Calculated properties

We ran RPBE on r2SCAN geometries on an Ag atom occupying a Si lattice site (Ag$_{\mathrm{Si}}$) in tetragonal MoSi$_{2}$ in No. 139 (element-rich limits at μ$_{i}$ = μ$_{i}$(pure element) or where a vacancy formation energy reaches zero, other compounds neglected) (remark: not checked against measurements; may not be converged with the cell's size) and found that its dissolution energy of Ag from bulk Ag (Mo-rich) is 2.09 eV and its dissolution energy of Ag from bulk Ag (Si-rich) is 2.78 eV.
When O at an interstitial site (O$_{\mathrm{i}}$) in trigonal Ni$_{2}$Al$_{3}$ in No. 164 (most stable site, O next to 4 Al, host Ni displaced off the lattice sites, O taken from O2 gas) is calculated with r2SCAN (remark: not checked against measurements), the solution energy E$_{sol}$ excluding zero-point energy is -2.58 eV and the dissolution energy including zero-point vibrational energy is -2.56 eV.
When one N2 molecule in a-SiN:H with 20 at.% H (Si$_{44}$N$_{62}$H$_{26}$ model) (most stable location in one simulation box, center-to-nearest-atom distance in undisturbed glass: 2.1 Å, shortest contact: N···H 1.99 Å) is calculated with rev-vdW-DF2 on r2SCAN+rVV10 geometries (remark: not checked against measurements; the glass is a bond-switching model; for the intact gas, which may also react with the glass), the binding energy of the dissolved species in the host (free gas as zero, negative if bound) is 0.41 eV.
When N at a vacancy trap on the Si sublattice of hexagonal Pd$_{2}$Si in No. 189 (the lowest of the inequivalent Si sites, N next to 1 Si and 3 Pd, host Si displaced off the lattice sites, including the vacancy's formation, N taken from N2 gas, removed Si referred to the pure element) is calculated with PBEsol on rescaled r2SCAN geometries (remark: not checked against measurements; the whole cell distorts, so it may depend much on the cell's size), the solution energy E$_{sol}$ excluding zero-point energy is 4.26 eV and the ZPE-corrected solution energy (ZPE from r2SCAN) is 4.26 eV.
We ran r2SCAN+rVV10 on r2SCAN geometries on an extra bismuth atom in CH$_{2}$-bridged organosilicate glass (SiCOH) with a CH$_{2}$ bridge fraction of 0.25 (q = -1 e, Fermi level in mid-gap, arithmetic mean over the global-minimum sites of the cells) (remark: not checked against measurements; the glass is a bond-switching model) and found that its solution energy referenced to bulk Bi is 3.58 eV and its E$_{sol}$ (ref. free Bi atom) is 1.03 eV.
We ran PBEsol on r2SCAN geometries on a Ni atom occupying a Ru lattice site (Ni$_{\mathrm{Ru}}$) in cubic RuAl in No. 221 (remark: not checked against measurements) and found that its Ni impurity formation energy, referenced to bulk Ni and bulk Ru is -0.32 eV.
When a Co atom occupying a Si lattice site (Co$_{\mathrm{Si}}$) in orthorhombic TiSi$_{2}$ in No. 70 (element-rich limits at μ$_{i}$ = μ$_{i}$(pure element) or where a vacancy formation energy reaches zero, other compounds neglected) is calculated with r2SCAN (remark: not checked against measurements), the dissolution energy of Co from bulk Co (Ti-rich) is 0.65 eV and the dissolution energy of Co from bulk Co (Si-rich) is 1.44 eV.
When one H2O molecule in amorphous SiO2 (at one cell's lowest site, centred 2.94 Å from the nearest atom of the undisturbed glass, closest contact H to O 2.23 Å) is calculated with rev-vdW-DF2 on r2SCAN+rVV10 geometries (remark: not checked against measurements; a learned potential made the glass), the binding energy of the dissolved species in the host (free gas as zero, negative if bound) is -0.50 eV.
We ran r2SCAN on a Ge atom occupying a Ta lattice site (Ge$_{\mathrm{Ta}}$) in hexagonal TaSi$_{2}$ in No. 180 (element-rich limits at μ$_{i}$ = μ$_{i}$(pure element) or where a vacancy formation energy reaches zero, other compounds neglected) (remark: not checked against measurements) and found that its dissolution energy of Ge from bulk Ge (Ta-rich) is 5.29 eV and its dissolution energy of Ge from bulk Ge (Si-rich) is 3.91 eV.
We ran RPBE on r2SCAN geometries on W on Sc's site in Al3Sc in Pm-3m (rich limits set by the pure elements or spontaneous vacancies, ignoring other compounds) (remark: not checked against measurements) and found that its dissolution energy of W from bulk W (Al-rich) is 0.44 eV and its dissolution energy of W from bulk W (Sc-rich) is 2.19 eV.
When one Ne atom in TiO$_{2}$ (amorphous) (most stable location in one simulation box, center-to-nearest-atom distance in undisturbed glass: 2.58 Å, shortest contact: Ne···O 2.65 Å) is calculated with r2SCAN on r2SCAN+rVV10 geometries (remark: not checked against measurements; a learned potential made the glass), the binding energy of the dissolved species in the host (free gas as zero, negative if bound) is 0.09 eV.
We ran PBEsol on r2SCAN geometries on an extra Cd atom in hydrogenated amorphous silicon carbonitride (SiCN:H) with 39% H (charge 0, mean over cells' lowest sites) (remark: not checked against measurements; the glass is a bond-switching model) and found that its solution energy referenced to bulk Cd is 1.03 eV and its E$_{sol}$ (ref. free Cd atom) is -0.16 eV.
We ran PBEsol on rescaled r2SCAN geometries on interstitial C in CoSi in P213 (most stable site, C taken from CH4 with release of H2) (remark: not checked against measurements) and found that its solution energy E$_{sol}$ excluding zero-point energy is 5.48 eV and its ZPE-corrected solution energy (ZPE from r2SCAN) is 4.95 eV.
When a Li atom occupying an Al lattice site (Li$_{\mathrm{Al}}$) in tetragonal CuAl$_{2}$ in No. 140 is calculated with PBEsol on r2SCAN geometries (remark: not checked against measurements), the Li impurity formation energy, referenced to bulk Li and bulk Al is 0.14 eV.
When an extra In atom in porous organosilicate glass (SiCOH) with two methyl groups to three Si (charge 0, mean over cells' lowest sites) is calculated with DD-PBE0 on r2SCAN geometries (remark: not checked against measurements; the glass is a bond-switching model), the E$_{sol}$ (ref. free In atom) is -0.16 eV.
We ran PBEsol on r2SCAN geometries on an extra Zn atom in amorphous SiOₓ with x = 1.75 (charge state q = 0, lowest-energy site per supercell, averaged over supercells) (remark: not checked against measurements; the glass is a bond-switching model) and found that its solution energy referenced to bulk Zn is 1.52 eV and its E$_{sol}$ (ref. free Zn atom) is -0.06 eV.
We ran PBE0-D3(BJ) on r2SCAN+rVV10 geometries on one He atom in OH-containing amorphous SiO$_{2}$ (OH/Si molar ratio 1/6, cell composition Si$_{36}$O$_{75}$H$_{6}$) (most stable location in one simulation box, center-to-nearest-atom distance in undisturbed glass: 3.04 Å, shortest contact: He···O 3.05 Å) (remark: not checked against measurements; the glass is a bond-switching model) and found that its binding energy of the dissolved species in the host (free gas as zero, negative if bound) is -0.05 eV.
When interstitial Mg in amorphous WN (largest-void insertion with ionic relaxation, mean of the per-site values) is calculated with r2SCAN (remark: not checked against measurements; a learned potential made the glass; the glass settled further at some sites), the solution energy referenced to bulk Mg is -1.29 eV.
We ran HSE06 on r2SCAN geometries on an extra Al atom in H-free amorphous silicon oxycarbide with 9% C (charge state q = 0, lowest-energy site per supercell, averaged over supercells) (remark: not checked against measurements; the glass is a bond-switching model) and found that its E$_{sol}$ (ref. free Al atom) is -2.62 eV.
We ran DD-PBE0 on r2SCAN geometries on interstitial Na in amorphous Si$_{3}$N$_{4}$ (q = +1 e, Fermi level in mid-gap, arithmetic mean over the global-minimum sites of the cells) (remark: not checked against measurements; a learned potential made the glass; the guest binds to a flaw of the glass in some cells) and found that its E$_{sol}$ (ref. free Na atom) is -2.00 eV.
We ran r2SCAN+rVV10 on one NO molecule in glassy phosphosilicate network of composition Si$_{32}$P$_{4}$O$_{74}$ with 0.125 P atoms per Si (most stable location in one simulation box, center-to-nearest-atom distance in undisturbed glass: 2.89 Å, shortest contact: N···O 2.70 Å) (remark: not checked against measurements; the glass is a bond-switching model; the search can miss sites where the gas takes an electron or reacts) and found that its binding energy of the dissolved species in the host (free gas as zero, negative if bound) is -0.35 eV and its ZPE correction to the solution energy is 0.04 eV.
We ran PBE0-D3(BJ) on r2SCAN+rVV10 geometries on one He atom in Nb$_{2}$O$_{5}$ (amorphous) (most stable location in one simulation box, center-to-nearest-atom distance in undisturbed glass: 2.65 Å, shortest contact: He···O 2.68 Å) (remark: not checked against measurements; a learned potential made the glass) and found that its binding energy of the dissolved species in the host (free gas as zero, negative if bound) is 0.01 eV.
When interstitial Mo in amorphous GeSe$_{2}$ (q = +3 e, Fermi level in mid-gap, arithmetic mean over the global-minimum sites of the cells) is calculated with PBEsol on r2SCAN geometries (remark: not checked against measurements; a learned potential made the glass; the guest binds to a flaw of the glass in some cells; the glass settled further in some cells), the solution energy referenced to bulk Mo is 1.88 eV and the E$_{sol}$ (ref. free Mo atom) is -5.23 eV.
We ran DD-PBE0 on r2SCAN geometries on an extra Ni atom in hydrogenated amorphous silicon nitride (SiN:H) with 20% H (charge +3, Fermi level at mid-gap, mean over cells' lowest sites) (remark: not checked against measurements; the glass is a bond-switching model; charge or spin leaves the guest in some cells; the guest binds to a flaw of the glass in some cells) and found that its E$_{sol}$ (ref. free Ni atom) is 1.62 eV.